{"formula": "ZnTe (Li doping 10^17.35/cm³, S doping 10^20.7/cm³, growth temp. 770°C, anion share 1)", "xc": "HSE (33% exact exchange) defect energies in mass action", "remark": "in holes, at the solubility limit", "log10 of the doping limit per cm³": 19.52}
{"formula": "Cu3Pt/Ir(111), 25 °C, 1000 Pa", "xc": "VASP (RPBE)", "lowest exchange energy with the second layer [eV]": 0.64, "barrier of O + H [eV]": 1.14, "log10 of the cleaning time in seconds": 4.82}
{"formula": "Co2GaGe2", "sg": "P-3m1, trigonal", "xc": "PBE", "net magnetic moment [μB/atom]": 0.00}
{"formula": "three-coordinate oxygen vacancy neighboring scandium in the polar HfO2 polymorph at a relative chemical potential Δμ(O) of −3 eV", "xc": "HSE06", "depth of the first electron [eV]": 2.11, "relaxation energy of the first electron [eV]": 1.13, "binding energy [eV]": 0.928}